DFT results

Ru substituting for Ni at the coincidence interface of NiAl(110) with Ru(0001), substituting on the most compressed Ni site, one solute atom per 0.93 nm², matched at 8:15 surface cells, rotated by 30°, Ru strained by -0.2% and -2.2%; r²SCAN (remark: not checked against measurements; an idealized interface, with no sites tried inside the Ru); energy of the segregated solute minus that of the solute on a substitutional site in bulk NiAl: -0.12 eV
substitutional P on the Ni sublattice at the NiAl(110)/N-terminated wurtzite AlN(000-1) coincidence interface, substituting for Ni 2.8 Å from the interface plane, one solute atom per 0.93 nm², matched at 8:11 surface cells, rotated by 12.4°, AlN strained by 3.7% and -2.7%; r²SCAN (remark: not checked against measurements; an idealized interface, with no sites tried inside the AlN); energy of the segregated solute minus that of the solute on a substitutional site in bulk NiAl: -2.05 eV